| formula | space group | functional | result | experimental value |
|---|---|---|---|---|
| R-niobium(V) oxide | C2/m | DFT-r2SCAN | electron effective mass 0.72 mₑ | Nb2O5 (phase not stated): electron mass = 3 m_e (density-of-states) |
| Ta2ZnGa2Al3 | P-4m2 | DFT-r2SCAN | reflectance at a wavelength of 450 nm 51 %; reflectance at a wavelength of 550 nm 47 %; reflectance at a wavelength of 633 nm 47 %; reflectance at a wavelength of 650 nm 47 % | - |
| CaZrIr2 | P4/mmm | DFT-r2SCAN | formation energy per atom -0.7 eV/atom | - |
| Mg7Al13 | P-3m1 | DFT-r2SCAN | unscreened Drude plasma energy 5.46 eV; smallest principal Drude plasma energy ħω_p 4.80 eV; energy of the lowest plasmon mode 13.95 eV; plasmonic quality factor −ε1/ε2 at 633 nm 1.6; absorptance averaged over the solar spectrum in the opaque limit 15 %; T_lum (film thickness 10 nm) 12 % | - |
| La3CSb | Pm-3m | r2SCAN+rVV10 | ωp 4.25 eV; r.m.s. Fermi speed 5.20 ×10⁵ m/s; electrical resistivity times electron MFP 14.5 ×10⁻¹⁶ Ω m² | - |
| Y2CoIrB2N2 | P-4m2 | DFT-r2SCAN | orbital-resolved DOS at EF for Y 4d (eV⁻¹ per Y atom) 0.16; orbital-resolved DOS at EF for Co 3d (eV⁻¹ per Co atom) 0.72; orbital-resolved DOS at EF for Ir 5d (eV⁻¹ per Ir atom) 0.26; orbital-resolved DOS at EF for B 2p (eV⁻¹ per B atom) 0.050; orbital-resolved DOS at EF for N 2p (eV⁻¹ per N atom) 0.027 | - |
| Cs2Ba2PuO6 | C2/m | DFT-HSE06 | calculated minimum direct band gap 2.67 eV | - |
| Sc2Cr2O7 | C2/m | r2SCAN+U | average QTAIM atomic volume of Sc 8.8 Å^3; average QTAIM atomic volume of Cr 7.6 Å^3; average QTAIM atomic volume of O 15.0 Å^3 | - |